Computed values

Within HSE12, tetragonal Zn3Mg2Te5 (I-4m2, #119) is found to have a calculated VBM–CBM gap of 2.7 eV.
Within r2SCAN meta-GGA, orthorhombic CoFeCuGe2 (Pmma, #51) is found to have a lattice parameter a of 4.904 Å, a b-axis lattice constant of 3.875 Å and a unit cell dimension c of 6.600 Å.
The (110) surface of HfTi2C2N (I4mm) (4.4 Å film) was studied in MS-PBEl, where its WF equals 2.8 eV.
A neutral rhodium vacancy (V_{Rh}) in tetragonal Rh2Ba3O7 (I4/mmm, #139) (supercell size: 24 atoms) was studied in HSE06 hybrid DFT, where its density of electronic states g(E) within roughly 0.4 eV on either side of the Fermi level equals 0.134 states/eV per atom, its near-E_F spin polarization equals -48.21 %, its net spin magnetisation per cell equals 7.056 μB and its maximum local spin moment equals 1.344 μB.
the (110) cubic NiIrScY surface (F-43m, #216) (11.6 Å slab) was studied in HISS, where its WF equals 3.6 eV.
Within HSE06 hybrid DFT, the (100) surface of LaAg2Al2 (I4/mmm) (9.0 Å film) is found to have a density of electronic states g(E) within roughly 0.2 eV on either side of the Fermi level of 0.556 states/eV per atom.
Within DFT-LDA, a neutral Sn-on-Cd antisite (site 2 of 2) in Cd3SnS4 (P4/mmm) (32-atom cell, from the pure elements) (remark: doubtful: it includes the strain energy of another functional's geometry) is found to have a ΔE_f of 0.2 eV.
Within DFT (PBEsol), orthorhombic MgCa2S3 (Immm, #71) is found to have a hole eff. mass (directional harmonic avg.) of 0.491 m_e, a G_H of 42.79 GPa, a VRH-averaged elastic modulus E of 105.4 GPa, a Poisson's ratio (Hill) of 0.232 and an isotropic aggregate V_P of 6.768 km/s.
Within DFT (PBEsol), a germanium atom occupying a copper lattice site (Ge_{Cu}) in roquesite (InCuS2) (1-in-8 replacement) is found to have a substitution energy of 2.2 eV.
An iodine atom occupying a tellurium lattice site (I_{Te}) in stannite ZnCu2SiTe4 (1-in-16 replacement) was studied in r2SCAN+D4, where its calculated highest occupied to lowest unoccupied eigenvalue gap equals 0.000 eV.
Ta substituting for Ti in Ti2Rh6B (Fm-3m) (1 in 8) was studied in SCAN+rVV10, where its density of electronic states g(E) within roughly 0.4 eV on either side of the Fermi level equals 0.492 states/eV per atom.
triclinic InZn11Ru2 (P1, #1) (two dopants in close proximity) was studied in DFT (PBEsol), where its density of electronic states g(E) within roughly 0.4 eV on either side of the Fermi level equals 0.373 states/eV per atom and its defect–defect interaction energy (negative if attractive) equals 0.043 eV.
Within HISS+SOC, the (100) tetragonal YGeS surface (P4/nmm, #129) (11.2 Å slab) is found to have a density of electronic states g(E) within roughly 0.2 eV on either side of the Fermi level of 0.230 states/eV per atom.
Within r2SCAN meta-GGA, an iron atom occupying a nickel lattice site (Fe_{Ni}) in orthorhombic NiCoZr3Si3 (Amm2, #38) (1-in-6 replacement) is found to have a substitution energy of 1.0 eV.
trigonal Al3Cu3Pt4 (P3m1, #156) was studied in r2SCAN meta-GGA, where its lattice parameter a equals 4.166 Å and its unit cell dimension c equals 10.25 Å.
the (100) orthorhombic AlCsCl4 surface (Pnma, #62) (11.6 Å slab) was studied in DFT (PBEsol), where its calculated lowest direct bandgap equals 5.395 eV.
tetragonal MgK2GeS4 (I-42m, #121) was studied in DFT (PBEsol), where its lowest Γ-point phonon frequency excluding acoustic modes (imaginary reported as negative) equals 92.62 cm^-1, its orientationally averaged electronic relative permittivity ε_r,∞ equals 4.539, its long-wavelength refractive index n_∞ averaged over polarisation directions equals 2.131 and its optical birefringence (extraordinary minus ordinary) equals 0.131.
Within CAM-B3LYP, a neutral Al-on-P antisite in Ga2Al3PAs4 (R3m) (70-atom cell) (remark: doubtful) is found to have a calculated widest DOS gap near the Fermi level E_F of 3.115 eV and a calculated highest occupied to lowest unoccupied eigenvalue gap of 3.115 eV.
the (100) monoclinic AlPt5 surface (C2/m, #12) (11.5 Å slab) was studied in DFT-LDA, where its WF equals 5.7 eV.
The neutral hydrogen interstitial (H_{i}) in rhombohedral AuCa2O2Br (R-3m, #166) (24-atom simulation cell, with respect to the elemental phases) was studied in SCAN+rVV10 (remark: doubtful: it includes the strain energy of another functional's geometry), where its ΔE_f equals 1.1 eV.
Within optB86b-vdW, Ga substituting for Cd in CdO (Fm-3m) (1 in 16) (remark: doubtful: it includes the strain energy of another functional's geometry) is found to have a substitution energy of -1.3 eV.
Within r2SCAN meta-GGA, the (101) surface of ScTiP (P4/nmm) (13.1 Å film) is found to have a nearest-neighbor distance averaged over all atoms of 2.626 Å, a geometric slab thickness excluding atomic radii of 12.02 Å and a shortest interatomic distance of 2.560 Å.
Within DFT (PBEsol), VO2(R) is found to have a density of electronic states g(E) within roughly 0.4 eV on either side of the Fermi level of 0.541 states/eV per atom, a near-E_F spin polarization of 69.65 % and a maximum local spin moment of 0.862 μB.
Within DFT (PBEsol), orthorhombic Au2KPSe4 (I222, #23) is found to have a volume per atom of 27 Å3/atom.